Computed values

Compound & Symmetry & Case & Functional & Remark & Result & lab value \\
\hline
yttrium oxide (Y2O3) & Pbca & - & r2SCAN & - & lowest optical-branch frequency at the BZ center (negative for an imaginary mode) 66.55 cm⁻¹; ⟨ε∞⟩ 3.934; n_avg (long-wavelength limit, mean over directions) 1.983 & Y2O3 (Ia-3): electronic permittivity 3.64; Y2O3 (bixbyite, Ia-3): refractive index 1.91 (at 589 nm) \\
Cs2TlCl3 & Immm & - & PET-OMAD-S (machine-learned potential) & - & lowest optical-branch frequency at the BZ center (negative for an imaginary mode) -52.56 cm⁻¹ & - \\
C20H10N2 & P-1 & P = 6 GPa & rVV10 & doubtful: the cell isn't fully relaxed & lowest optical-branch frequency at the BZ center (negative for an imaginary mode) 65.95 cm⁻¹ & - \\
Be2Sn2P3As & C2 & - & PBEsol & - & lowest optical-branch frequency at the BZ center (negative for an imaginary mode) 90.79 cm⁻¹ & - \\
CaK2Se2 & P-3m1 & - & PET-OMAD-S (machine-learned potential) & - & lowest optical-branch frequency at the BZ center (negative for an imaginary mode) 73.24 cm⁻¹ & - \\
VRuCoNi & Pmmm & - & PBEsol & - & lowest optical-branch frequency at the BZ center (negative for an imaginary mode) 170.2 cm⁻¹ & - \\
Pd4In & Imma & - & PBEsol & - & lowest optical-branch frequency at the BZ center (negative for an imaginary mode) -37.79 cm⁻¹ & - \\
Cu4GeTe5 & R-3m & - & PET-OMat-S (machine-learned potential) & - & lowest optical-branch frequency at the BZ center (negative for an imaginary mode) -38.35 cm⁻¹ & - \\